Computed values

| Compound | Space group | System | Theory | Remark | Result |
|---|---|---|---|---|---|
| IrAl | Pm-3m, No. 221 | vacancy-assisted Pt migration, replacing aluminum, with an aluminum-site vacancy as its partner | RPBE on r²SCAN geometries | not checked against measurements; an upper bound; activation energies built on it missed their lab check | migration barrier in all three dimensions 2.38 eV; peak energy of the highest impurity–vacancy exchange step, measured from the most strongly bound impurity–vacancy pair 1.20 eV |
| Ti3SiC2 | P6_3/mmc, No. 194 | migration of the Cd interstitial | RPBE on r²SCAN geometries | not checked against measurements | migration barrier within the (001) plane 0.62 eV; solution energy at the highest saddle point, relative to bulk Cd 3.02 eV |